We ran HSE on substitutional Nb on the Ta site in Na$_{3}$TaS$_{4}$ [No. 121] (site fraction 1/5) and found that its calculated widest DOS gap near the Fermi level E$_{F}$ is 3.621 eV and its calculated HOMO-LUMO gap is 3.621 eV.
When a sheet of CaSb$_{2}$F$_{12}$ [No. 2] (2L) is calculated with HSE06+D3, the calculated minimum direct energy gap is 7.452 eV.
We ran BEEF-vdW on Ba$_{2}$CuZn(10-11) [No. 194] (11.2-Å-thick slab) and found that its calculated band gap is 0.00 eV.
When substitutional Ag on the As site in luzonite Cu$_{3}$AsS$_{4}$ (site fraction 1/4) is calculated with GGA-PBEsol, the density of states N(E) averaged over approximately E$_{F}$ ± 0.4 eV is 0.443 states/eV per atom.